Computed values

r2SCAN+rVV10 predicts that the (001) surface of RbCdInBi2 (P2/m) has a specific surface energy of 0.4 J m⁻². r2SCAN+rVV10 predicts that the (010) KTlBr4 surface (Pnma) has a specific surface energy of 0.2 J m⁻². r²SCAN gives the (112) Mn2Co4SiAs surface (P4/mmm) a specific surface energy of 2.0 J m⁻². r²SCAN gives the (10-14) surface of CaBe4CN2 (R-3m) a specific surface energy of 0.9 J m⁻². r²SCAN predicts that the (100) LaFe4Ga8 surface (I4/mmm) has a specific surface energy of 1.0 J m⁻². r²SCAN predicts that the (0001) CaSi10N14 surface (P3m1) (remark: may be polar) has a specific surface energy of 1.7 J m⁻². r²SCAN gives the (111) Rb2ScInF6 surface (Fm-3m) a specific surface energy of 0.1 J m⁻². r²SCAN gives the (100) Ba3RhNb4O15 surface (P4/mbm) (remark: perhaps lowered by a distortion) a specific surface energy of 1.0 J m⁻².